DFT results

- TaC [Fm-3m], Bi migration by the vacancy mechanism, on Ta's site, paired with a vacancy of Ta, rich limits set by the pure elements or spontaneous vacancies, ignoring other compounds: r2SCAN (remark: this method missed its lab check; a saddle isn't fully relaxed; diffusion in real samples may be far faster) diffusion activation energy at the equilibrium vacancy concentration under Ta-rich conditions 7.42 eV, diffusion activation energy at the equilibrium vacancy concentration under C-rich conditions 6.79 eV
- rhodium aluminide [#221], vacancy-assisted Na migration, at a Rh lattice site with a paired Rh vacancy, rich limits bounded by the pure elements or by spontaneously forming vacancies, no competing compounds included: r2SCAN (remark: this method missed its lab check; an upper bound; diffusion in real samples may be far faster) diffusion activation energy at the equilibrium vacancy concentration under Rh-rich conditions 5.21 eV, diffusion activation energy at the equilibrium vacancy concentration under Al-rich conditions 3.43 eV
- aluminum [#225], vacancy-assisted Ni migration, substitutional on the Al site, paired with V_Al: PBEsol on r²SCAN geometries (remark: the same calculation in r2SCAN missed its lab check on differences between solutes) activation energy of diffusion with equilibrium vacancies 1.62 eV, E$_{a}$ for diffusion at constant c$_{v}$ 0.93 eV
- tantalum disilicide [#180], vacancy-assisted Cr migration, at a Ta lattice site with a paired Ta vacancy, rich limits bounded by the pure elements or by spontaneously forming vacancies, no competing compounds included: r2SCAN (remark: this method missed its lab check; an upper bound; a lower path may be missing; diffusion in real samples may be far faster) diffusion activation energy at the equilibrium vacancy concentration under Ta-rich conditions 8.84 eV, diffusion activation energy at the equilibrium vacancy concentration under Si-rich conditions 7.47 eV
- palladium silicide [#189], vacancy-assisted Be migration, at a Pd lattice site with a paired Pd vacancy, rich limits bounded by the pure elements or by spontaneously forming vacancies, no competing compounds included: r2SCAN (remark: this method missed its lab check; the whole cell distorts, so it may depend on the cell's size; diffusion in real samples may be far faster) diffusion activation energy at the equilibrium vacancy concentration under Pd-rich conditions 2.44 eV, diffusion activation energy at the equilibrium vacancy concentration under Si-rich conditions 1.41 eV
- zirconium nitride [#225], vacancy-assisted Bi migration, at a Zr lattice site with a paired Zr vacancy, rich limits bounded by the pure elements or by spontaneously forming vacancies, no competing compounds included: RPBE on r²SCAN geometries (remark: the same calculation in r2SCAN missed its lab check; diffusion in real samples may be far faster) diffusion activation energy at the equilibrium vacancy concentration under Zr-rich conditions 5.62 eV, diffusion activation energy at the equilibrium vacancy concentration under N-rich conditions 3.65 eV
- Ru$_{2}$Al$_{3}$ [#139], vacancy-assisted Ta migration, solute Ta substituted for Ru plus an Ru vacancy as the starting pair, whose minimum-energy configuration has Ta on the Al site, rich conditions bounded by the pure elements or by vacancies forming spontaneously, ignoring competing phases: r2SCAN (remark: this method missed its lab check; an upper bound; diffusion in real samples may be far faster) diffusion activation energy at the equilibrium vacancy concentration under Ru-rich conditions 5.78 eV, diffusion activation energy at the equilibrium vacancy concentration under Al-rich conditions 3.87 eV
- Ti3SiC2 [P63/mmc], Ca migration by the vacancy mechanism, on Si's site, paired with a vacancy of Si: PBEsol on r²SCAN geometries (remark: the same calculation in r2SCAN missed its lab check; diffusion in real samples may be far faster) diffusion activation energy at the equilibrium vacancy concentration, bulk Si reference 3.54 eV
- tantalum nitride [#187], vacancy-assisted Ga migration, at a N lattice site with a paired N vacancy, rich limits bounded by the pure elements or by spontaneously forming vacancies, no competing compounds included: optB86b-vdW on r²SCAN geometries (remark: the same calculation in r2SCAN missed its lab check; may not be converged with the cell's size; diffusion in real samples may be far faster) diffusion activation energy at the equilibrium vacancy concentration under Ta-rich conditions 5.42 eV, diffusion activation energy at the equilibrium vacancy concentration under N-rich conditions 8.09 eV
- molybdenum monocarbide [#187], vacancy-assisted Ge migration, at a Mo lattice site with a paired Mo vacancy, rich limits bounded by the pure elements or by spontaneously forming vacancies, no competing compounds included: PBEsol on r²SCAN geometries (remark: the same calculation in r2SCAN missed its lab check; diffusion in real samples may be far faster) diffusion activation energy at the equilibrium vacancy concentration under Mo-rich conditions 8.66 eV, diffusion activation energy at the equilibrium vacancy concentration under C-rich conditions 8.21 eV
- tungsten carbide [#187], vacancy-assisted La migration, at a W lattice site with a paired W vacancy, rich limits bounded by the pure elements or by spontaneously forming vacancies, no competing compounds included: RPBE on r²SCAN geometries (remark: the same calculation in r2SCAN missed its lab check; may not be converged with the cell's size; diffusion in real samples may be far faster) diffusion activation energy at the equilibrium vacancy concentration under W-rich conditions 8.48 eV, diffusion activation energy at the equilibrium vacancy concentration under C-rich conditions 8.08 eV
- niobium trialuminide [#139], vacancy-assisted Be migration, at an Al lattice site with a paired Al vacancy, rich limits bounded by the pure elements or by spontaneously forming vacancies, no competing compounds included: PBEsol on r²SCAN geometries (remark: the same calculation in r2SCAN missed its lab check; diffusion in real samples may be far faster) diffusion activation energy at the equilibrium vacancy concentration under Nb-rich conditions 3.01 eV, diffusion activation energy at the equilibrium vacancy concentration under Al-rich conditions 3.58 eV